DFT results

compound; space group; case; functional; remark; result
InCuPd2; No. 123; under biaxial strain of -2% in the (110) plane; PET-OMat-S (machine-learned potential); -; volume per atom 15.4 Å3/atom
AlScLa2O6; No. 148; -; GW (G₀W₀@PBE); -; theoretical band gap 7.28 eV
Cu3Na2RbP2; No. 166; -; DFT-HSE06; -; electron effective mass m* 0.33 m_e
MnNiO2F2; No. 65; -; rVV10; not the ground state; ΔEf -1.71 eV atom⁻¹
Zr2Pt2GaBi; I-42d; -1% biaxial strain in the (110) plane; DFT-PBEsol; -; "hole conductivity effective mass (directional harmonic mean) 0.523 m_e; ΔE vs. the undeformed cell 3.124 meV/atom; average in-plane stress (tensile positive) -2.436 GPa"
LaAlSe2; Cm; at 3 GPa; evGW0@r2SCAN; doubtful; theoretical band gap 1.11 eV
CoAl8; I4/mmm; -; HSE12s; -; volume per atom 14.9 Å3/atom
C6H4ClN3; No. 43; -; rVV10; -; hole conductivity effective mass (directional harmonic mean) 3.830 m_e
C2P4O4Se3; C2/c; -; SevenNet-0+D3(BJ) (machine-learned potential); -; ΔEf -0.62 eV atom⁻¹
GaZnCu2Y4; No. 166; -; PET-OMat-S (machine-learned potential); -; volume per atom 22.0 Å3/atom
In3Co4Ge; No. 123; under an applied pressure of 10 GPa; DFT-PBEsol; doubtful; "density of states within about 0.2 eV of the Fermi energy 0.591 states/eV per atom; largest on-site spin moment 0.343 μB"
RhIr2Nb; No. 63; -; vdW-DF-C09; -; density of states within about 0.2 eV of the Fermi energy 0.453 states/eV per atom